Computed values

Within HSE06 ΔSCF on r2SCAN+rVV10 geometries, an F atom (bonded to C, and to Al of the surface) of intact adsorbed CF4 on bare, unpassivated (0001) surface of the α polymorph of Al2O3 (θ = 0.73 nm⁻²) (remark: not checked against measurements) is found to have a F 1s binding energy shift relative to F bonded to C in gas-phase CF4 of -0.19 eV.